Computed values

Calculations on an ordered alloy with Sn on 1 of 8 Ge sites in germanium (Fd$\bar{3}$m) (neutral Ge$_{7}$Sn supercell, space group P$\bar{4}$3m, (111)[11$\bar{2}$] shear, all other stress components relaxed) with DFT (r2SCAN) yield a length of the most stretched Ge–Sn bond at 17.5% shear strain of 2.637 Å, a length of the most stretched Ge–Sn bond at 21% shear strain of 2.644 Å, a length of the most stretched Ge–Sn bond at 24.5% shear strain of 2.655 Å, a length of the most stretched Ge–Sn bond at 28% shear strain of 2.668 Å, a length of the most stretched Ge–Sn bond at 31.5% shear strain of 2.681 Å and a length of the most stretched Ge–Sn bond at 35% shear strain of 2.695 Å.